First-principles data

- a free-standing (-111) film of 6 cation layers cut from monoclinic (P21/c) ZrO2, bare, doped with 2 Sm for Zr and 1 O vacancy per 44 Å² cell, dopants in the second cation layer: LDA on r2SCAN+rVV10 geometries (remark: the same calculation in r2SCAN+rVV10 missed its lab check; includes a move of the O vacancy to the surface) segregation energy from the film center, negative if favorable -0.598 eV per Sm